* SnInV4C2 (P-6m2, hexagonal), 119Sn Mössbauer effect: r2SCAN isomer shift (IS) at the Sn site relative to CaSnO3 or SnO2 1.93 mm/s, QS(Sn) 2.19 mm/s, tin electric field gradient (V_zz) -26.4 ×10²¹ V/m², asymmetry parameter of the electric field gradient at Sn 0.02